DFT results

rev-vdW-DF2 gives the decomposition of N2H4* to NH2NH* + H* over Mo(321) in the presence of coadsorbed cyclopentadienyl (Cp) at 2.4 nm⁻² (surface cell area 1.67 nm²) (remark: this method missed its lab check on clean surfaces' barriers; the layer has a lower arrangement that the search missed; the clean surface's cell may differ in width) a change in transition-state energy from the clean surface, with both energies relative to the gas of 0.18 eV.

RPBE//rev-vdW-DF2 predicts that the reaction CH3OH* → CH2OH* + H* on Ru(10-15) precovered with 1.8 acac per nm² (1.69 nm² cell, acac: acetylacetonate) (remark: the clean surface's cell may differ in width) has a change in transition-state energy from the clean surface, with both energies relative to the gas of 0.32 eV.